Computed values

Task: estimate the r2SCAN result for the (1 0 0) face of CaNi5Si2 (I4/mmm) (spin polarization neglected).
Answer: WF 3.85 eV

Q: What does r2SCAN give for the (010) surface of Mn2Fe3Al3 (Immm)?
A: The WF is 4.42 eV.

Q: What does r2SCAN give for the (1 1 1) face of Sc5Ag3 (P4/mmm)?
A: The WF is 3.31 eV.

Q: What does r2SCAN give for the (1 1 -3) face of Ni5Ru2 (C2/c)?
A: The WF is 4.83 eV.

Task: estimate the r²SCAN+rVV10 result for the (21-30) face of kotulskite (palladium monotelluride).
Answer: WF 4.91 eV

Task: estimate the r2SCAN result for the (1 0 2) face of HfZrO (P21/c).
Answer: WF 3.80 eV

Task: estimate the r2SCAN result for the (0 0 1) face of Mn4Co5Ga (P4/mmm).
Answer: WF 4.40 eV

Q: What does r2SCAN give for the (21-30) face of Rb2IrN2 (P-3m1)?
A: The WF is 1.95 eV.

Task: estimate the r2SCAN result for the (1 0 5) face of Hf2Au (I4/mmm).
Answer: WF 3.98 eV

Task: estimate the r2SCAN result for the (1 0 4) face of Ti5Nb3 (P4/mmm).
Answer: WF 4.36 eV

Q: What does r2SCAN give for the (1 0 0) face of Nb5Cu4Si4 (I4/m)?
A: The WF is 4.44 eV.

Q: What does r²SCAN+rVV10 give for the (010) surface of Y3Sb2Te (Immm)?
A: The WF is 3.25 eV.

Q: What does r2SCAN give for the (1 1 1) face of LuPd2Si (Pnma)?
A: The WF is 3.98 eV.

Task: estimate the r2SCAN result for the (1 0 1) face of HoPt (Cmcm).
Answer: WF 3.44 eV

Task: estimate the r2SCAN result for the (0 4 1) face of Ca3Zn3Ga2 (Cmcm).
Answer: WF 2.87 eV

Q: What does r2SCAN give for the (1 0 0) face of Zr5Ni4Al (P4/m) (spin polarization neglected)?
A: The WF is 3.93 eV.

Task: estimate the r²SCAN+rVV10 result for the (31-1) surface of Lu3Se2S2 (C2/m).
Answer: WF 3.09 eV

Task: estimate the r2SCAN result for the (21-30) face of CaTa2N3 (P63/mcm).
Answer: WF 2.89 eV

Task: estimate the r2SCAN result for the (112) surface of Sc4NiRh (I422).
Answer: WF 3.40 eV

Task: estimate the r2SCAN result for the (20-21) face of Sc3Tc (P63/mmc).
Answer: WF 3.27 eV

Q: What does LDA give for the (2 1 0) face of Ti2NbBi (P42/mmc)?
A: The WF is 4.16 eV.

Q: What does r2SCAN give for the (1 1 8) face of ScCoNiSi3 (I4/mmm) (spin polarization neglected)?
A: The WF is 4.65 eV.

Q: What does r2SCAN give for the (0 0 1) face of Mg3Ir2P2 (Immm)?
A: The WF is 3.75 eV.

Task: estimate the PBEsol result for the (1 1 1) face of ZrMo7 (P4/mmm).
Answer: WF 4.14 eV

Q: What does r²SCAN+rVV10 give for the (101) surface of Y3BeGe2 (Pnma)?
A: The WF is 2.92 eV.

Q: What does r2SCAN give for the (0001) face of Nb2In4C5 (R-3m)?
A: The WF is 2.68 eV.

Task: estimate the r2SCAN result for the (0 0 1) face of Fe5Co4Ge (C2/m).
Answer: WF 4.60 eV

Q: What does r2SCAN give for the (2 0 1) face of SrCaTl (Pnma)?
A: The WF is 2.74 eV.

Task: estimate the r2SCAN result for the (2 1 -1) face of Ti4TaOs (C2/m).
Answer: WF 3.61 eV

Task: estimate the r2SCAN result for the (10-11) face of NiRh3 (P63/mmc).
Answer: WF 4.74 eV

Task: estimate the r2SCAN result for the (30-31) face of LaMn2Ni3 (P6/mmm).
Answer: WF 3.51 eV

Q: What does r2SCAN give for the (1 3 1) face of Zr5N6 (C2/m)?
A: The WF is 2.60 eV.